compound & symmetry & system & method & remark & result \\
\hline
tetragonal MgCu$_{2}$GeSe$_{4}$ & I$\bar{4}$ & - & PET-OMAD-S (machine-learned potential) & without LO-TO splitting & ω$_{max}$(Γ) 289 cm^-1 \\
Cr2 Hg1 N1 & Pmmn & on the lattice of Cr2AuN & DFT (PBEsol) & doubtful & nearest-neighbor distance averaged over all atoms 2.066 Å; mean Hg-site bond distance (CN = 12) 2.814 Å \\
orthorhombic V$_{6}$CrRu & Cmmm & 20 GPa & BEEF-vdW & - & near-Fermi-level density of states (DOS, window half-width ≈ 0.2 eV) 0.950 states/eV per atom \\
Pt2Pd3Ni3 & Pmmm & on the lattice of Fe2Pd3Ni3 & DFT (PBEsol) & - & net magnetization 0.40 μB/atom \\
tetragonal Si$_{5}$C$_{3}$ & P$\bar{4}$m2 & - & DFT (PBEsol) & - & R at 589 nm 23.51 %; index of refraction at 589 nm 2.430; imaginary refractive index (589 nm) 0.971; index of refraction at 193 nm 1.610; imaginary refractive index (193 nm) 2.614 \\
monoclinic Cd$_{6}$S$_{2}$SeTe$_{3}$ & Cm & biaxial ε$_{∥}$ = +1%, (001) plane & DFT (r2SCAN) & - & cell volume per atom 30.8 Å³/atom \\
tetragonal AlNbCN & P4/mmm & - & DFT (PBEsol) & - & volumetric mass density 6.037 g cm⁻³; nearest-neighbor distance averaged over all atoms 2.149 Å; cell parameter a 3.056 Å; unit-cell parameter c 4.299 Å; mean Al-site bond distance (CN = 6) 2.157 Å \\
β-InSe & - & - & DFT (LDA) & - & cell volume per atom 27.8 Å³/atom \\